{"compound": "Au2MgSiS4", "space_group": "Pmn21", "method": "HSE06@PBE", "calculated Eg^dir [eV]": 2.661}
{"compound": "silver (Ag)", "system": "(111) thin film, about 9 Å thick, with Fe for the outermost Ag", "method": "WC", "magnetization M [μ_B/atom]": 1.53}
{"compound": "rhombohedral AlBiO3 (11-20) surface", "system": "10.7 Å film", "method": "optB88-vdW", "ionization potential (IP) [eV]": 6.10}
{"compound": "GaLuO3", "space_group": "P3m1", "system": "under -3.6% of biaxial strain in the (0001) plane (on the ordered crystal's own axes)", "method": "PBE", "calculated maximum bandgap in the neighbourhood of the Fermi energy [eV]": 1.142, "calculated HOMO-LUMO gap [eV]": 1.142}